V4ReRu (space group P4/mmm, no. 123) by r2SCAN => Fermi-level DOS projected onto V 3d orbitals (per eV per V atom) 0.60, Fermi-level DOS projected onto Re 5d orbitals (per eV per Re atom) 0.21, Fermi-level DOS projected onto Ru 4d orbitals (per eV per Ru atom) 0.28
CuMg14AlO16 (space group P4/mmm, no. 123) by r2SCAN => density-of-states mass of conduction electrons 0.36 m_e, effective DOS N_c (T = 300 K) 5.4e+18 cm^-3, ΔE to next CB 2.41 eV, m_h* 3.9 m_e, hole density-of-states effective mass 8.9 m_e, effective density of states at the valence band edge at 300 K 6.6e+20 cm^-3
La3Au3Ga (space group C2/m, no. 12) by r2SCAN => avg. Bader charge (La) 1.49 e, avg. Bader charge (Au) -1.42 e, avg. Bader charge (Ga) -0.22 e
Mn3GaC (space group Pm-3m, no. 221) by r2SCAN => bare conduction-electron plasma energy E_p 2.28 eV, lowest-energy plasmon 16.12 eV, solar absorptance of an opaque sample 48 %, VLT (10 nm film) 25 %, mean imaginary dielectric constant ε₂ due to interband transitions at wavelengths of 800 to 2500 nm 27
Ge2ON2 (space group Cc, no. 9) by r2SCAN => avg. Bader charge (Ge) 2.25 e, avg. Bader charge (O) -1.28 e, avg. Bader charge (N) -1.60 e
Mn7GeN2 (space group P4/mmm, no. 123) by r2SCAN => total magnetic moment per atom 0.26 Bohr magnetons per atom
BaSrAu (space group Pbca, no. 61) by r2SCAN => magnitude of the Sr quadrupole coupling constant 35.5 MHz, highest nuclear quadrupole resonance frequency of strontium 5.88 MHz
V6MoRu (space group Amm2, no. 38) by r2SCAN => Bader volume averaged over V sites 11.8 Å³, Bader volume averaged over Mo sites 17.4 Å³, Bader volume averaged over Ru sites 19.5 Å³
CaPt2In (space group P63/mmc, no. 194) by r2SCAN => density of states at the Fermi level with spin-orbit coupling 0.41 per eV per atom
ScRuSi (space group P-62m, no. 189) by r2SCAN => R(450 nm) 49 %, R(550 nm) 48 %, R(633 nm) 57 %, R(650 nm) 58 %
MgPd2Al (space group P4/mmm, no. 123) by r2SCAN => shortest Mg–Pd bond length 2.68 Å, shortest Pd–Al bond length 2.68 Å
C6H6KNaO7 (space group P-1, no. 2) by r2SCAN+rVV10 => shear modulus μ 14.1 GPa, tensile modulus 35.6 GPa, negative ratio of transverse to axial strain 0.26, ρ 1.96 g/cm3, incompressibility K 21.2 GPa, universal anisotropy index A^U 4.7
C6H8Cl2O4Pb2 (space group P21/c, no. 14) by r2SCAN+rVV10 => density-of-states mass of conduction electrons 1.9 m_e, effective DOS N_c (T = 300 K) 6.4e+19 cm^-3, ΔE to next CB 0.00 eV, m_h* 1.6 m_e, hole density-of-states effective mass 3.4 m_e, effective density of states at the valence band edge at 300 K 1.6e+20 cm^-3
Cu6CrO8 (space group Fm-3m, no. 225) by r2SCAN+U => shortest Cu–O bond length 1.91 Å, shortest Cr–O bond length 2.11 Å
Ca4Ni4Ge3 (space group Cmcm) by r2SCAN => product of resistivity and electron mean free path along the least favourable axis 184 ×10⁻¹⁶ Ω m²
GeP (germanium monophosphide) (space group R3m, no. 160) by r2SCAN+rVV10 => N(E_F) 0.012 per eV per atom
ScPd9Al2 (space group P4/mmm, no. 123) by r2SCAN => Sc-site V_zz 0.10 ×10²¹ V/m², asymmetry parameter of the electric field gradient at Sc 0.00, magnitude of the Sc quadrupole coupling constant 0.511 MHz, highest nuclear quadrupole resonance frequency of scandium 0.110 MHz, Al-site V_zz -0.10 ×10²¹ V/m², asymmetry parameter of the electric field gradient at Al 0.00
ZrTe5 (zirconium pentatelluride) (space group Cmcm, no. 63) by r2SCAN+rVV10 => N(E_F) 0.025 per eV per atom
Y4IrIn3 (space group P4/mmm) by r2SCAN => Bader volume averaged over Y sites 17.3 Å³, Bader volume averaged over Ir sites 29.2 Å³, Bader volume averaged over In sites 33.7 Å³
ScMgIr4Ga2 (space group P4/mmm, no. 123) by r2SCAN => R(450 nm) 51 %, R(550 nm) 51 %, R(633 nm) 46 %, R(650 nm) 46 %
C4H8Li2O8 (space group P-1) by r2SCAN+rVV10 => bulk modulus K 34 GPa
C10H12N4O5 (space group P-1, no. 2) by r2SCAN+rVV10 shifted to the HSE06 gap => n (λ = 589 nm, E at 37° to a) 1.65, refractive index at 589 nm nearly normal to the ab plane 1.75, refractive index for 589 nm light polarised at an angle of 38° to the b-axis 1.79
Fe3Rh3Si2 (space group R3m) by r2SCAN => N(E_F) 0.51 per eV per atom
dashkovaite (magnesium formate dihydrate) by r2SCAN+rVV10 => bulk-to-shear modulus ratio 2.05, longitudinal wave velocity 5.18 km/s, v_t 2.82 km/s, mean sound velocity v_m 3.14 km/s, T_Debye 447 K, minimum lattice thermal conductivity κ_min 1.4 W m⁻¹ K⁻¹